First-principles data

- RbThS₂F (No. 11): r2SCAN+rVV10 average volume per atom 28.5 Å³/atom
- C₆H₈AgN₃O₂ (No. 4): r2SCAN+rVV10 c-axis hole effective mass 2.1 m_0, hole effective mass perpendicular to the bc plane 3.3 m_0, b-axis hole mass m_h,b 16 m_0